Compound	Space group	Theory	Density of states within about 0.4 eV of the Fermi energy [states/eV per atom]	DOS spin polarization near EF [%]	Maximum local spin moment [Bohr magnetons]
Ru2Co	P-3m1, No. 164	r2SCAN+rVV10	1.171	-15.70	1.982